Computed values

hexagonal BaCaBO3F (space group P-6) by r2SCAN+D3(BJ)-ATM => mean atomic volume 14.7 A^3/atom
PbZn3O4 (space group P-4m2) by MACE-MPA-0 (machine-learned potential) => formation energy per atom -1.37 eV per atom
B2 titanium monoaluminide (space group Pm-3m) by GGA-PBEsol => density of states N(E) averaged over approximately EF ± 0.2 eV 1.163 states/eV per atom, average band velocity magnitude at EF 2.722 10⁵ m/s
tetragonal RbMg4P2As (space group P4/mmm) by HSE => calculated lowest direct band-gap energy E_dir 2.154 eV
hexagonal Zr3NiCu2Al3 (space group P-62m) by r²SCAN => phonon-induced electrical resistivity parallel to the basal plane at 300 K 122.5 uOhm cm, c-axis electron-phonon resistivity at 300 K 28.70 uOhm cm, dimensionless electron–phonon coupling λel-ph 0.277, electron mean free path at 300 K 4.851 nm
trigonal AgScMnCl6 (space group P312) by r2SCAN+rVV10 (remark: doubtful) => average electron effective mass 1.68 m_e
tetragonal ReAlSn (space group I4mm) by SevenNet-0 (machine-learned potential) (remark: without LO-TO splitting) => top zone-centre optical mode 290 1/cm
Zn2SnSiP4 (space group I-4) by DD-RSH-CAM+SOC => calculated lowest direct band-gap energy E_dir 2.136 eV
monoclinic Cs2KRbAu2P2 (space group Pm) by r²SCAN => calculated VBM–CBM gap 1.24 eV
Sr2Au2BiSb (space group P-4m2) by r²SCAN => calculated VBM–CBM gap 0.00 eV
monoclinic Cd2Sn2AsSb3 (space group C2), +3% uniaxial deformation along [100] by B3LYP+SOC => strain energy 4.923 meV per atom, tension-positive uniaxial stress 1.496 GPa
Ca2Pt3Au (space group R-3m) by r²SCAN => mean atomic volume 19.2 A^3/atom
orthorhombic ordered Ge0.2Si0.8 (space group Imm2) by r²SCAN (remark: without LO-TO splitting) => top zone-centre optical mode 505 1/cm
TiNbMoAl5 (space group P4/mmm) by r²SCAN => formation energy per atom -0.32 eV per atom
cubic Ba2ZnSbO6 (space group Fm-3m) by vdW-DF2 => calculated VBM–CBM gap 0.00 eV
cubic Mn2PtSn (space group F-43m) by PBEsol+SOC (remark: not the ground state) => density of states N(E) averaged over approximately EF ± 0.2 eV 1.562 states/eV per atom, maximum local spin moment 3.593 μ_B, largest orbital moment magnitude on any atom 0.060 μ_B
orthorhombic MgHg4SeTe4 (space group Imm2), external pressure of 1 GPa by PET-OMAD-S (machine-learned potential) => mean atomic volume 32.2 A^3/atom
monoclinic SrCa3Sb4N4 (space group Cm) by HSE => mean atomic volume 21.5 A^3/atom
hexagonal Sc3IrIn2Al3 (space group P-62m) by PET-OMAD-S (machine-learned potential) => Voigt–Reuss–Hill shear modulus 49.00 GPa, Young's modulus (Voigt–Reuss–Hill average) 123.2 GPa, single-crystal elastic constant C11 135.5 GPa, single-crystal elastic constant C12 35.22 GPa, single-crystal elastic constant C13 74.34 GPa, single-crystal elastic constant C33 133.1 GPa
trigonal CaBe2P2 (space group P-3m1) by PET-OMAD-S (machine-learned potential) => formation energy per atom -0.77 eV per atom
orthorhombic Mg3RhGa2 (space group Immm) by PBEsol+DMFT => calculated VBM–CBM gap 0.00 eV
FeSi-type PdAl by HSE12s => mean atomic volume 14.3 A^3/atom
rhombohedral LuScAl2O6 (space group R3) by MACE-MPA-0 (machine-learned potential) => mean atomic volume 10.2 A^3/atom
monoclinic RbAuSeTe2 (space group C2/c) by GGA-PBEsol (remark: without LO-TO splitting) => top zone-centre optical mode 190 1/cm